Simulation summary

ScIn2Ga2N5 [R3m] / DFT-r2SCAN / E_form: -0.6 eV atom⁻¹
Al3CoRh2Ti3 [P-62m] / MACE-MPA-0 (machine-learned potential) / E_form: -0.7 eV atom⁻¹
N2SrTa [R-3m] / DFT-HSE06 (remark: doubtful: it includes the strain energy of another functional's geometry) / E_form: -1.0 eV atom⁻¹
B2MoNb [Amm2] / DFT-r2SCAN / E_form: -0.7 eV atom⁻¹
GeO4Pt [Cmmm] / MACE-MPA-0 (machine-learned potential) / E_form: -1.1 eV atom⁻¹
AlCu2In3Y6 [I4mm] / DFT-r2SCAN / E_form: -0.5 eV atom⁻¹
AlBaGa2Zn [I-4m2] / DFT-PBEsol / E_form: -0.4 eV atom⁻¹
BiGa6N2P2Sb [P1] / DFT-PBEsol / E_form: -0.1 eV atom⁻¹
Cu2KNaTe2 [P-3m1] / MACE-MPA-0 (machine-learned potential) / E_form: -0.6 eV atom⁻¹
AsCd2CsKP [C2/m] / vdW-DF2 (remark: doubtful: it includes the strain energy of another functional's geometry) / E_form: -0.5 eV atom⁻¹
HfO3Sn [R3m] / r²SCAN+rVV10 / E_form: -2.8 eV atom⁻¹
AgCl6SnTl [P312] / DFT (LDA) (remark: doubtful: it includes the strain energy of another functional's geometry) / E_form: -1.0 eV atom⁻¹
Ti2Zr4B3C [C2] / DFT-HSE06 / E_form: -0.5 eV atom⁻¹
cubic CaO3Si perovskite / MACE-MPA-0 (machine-learned potential) / E_form: -2.9 eV atom⁻¹ [measured: CaO3Si (pseudo-wollastonite): formation enthalpy -377.4 kcal/mol]
Cl2CuRb [P4/nmm] / DFT-PBEsol / E_form: -1.2 eV atom⁻¹
Hf2TiSi6 [C222] / DFT-HSE06 (remark: doubtful: it includes the strain energy of another functional's geometry) / E_form: -0.5 eV atom⁻¹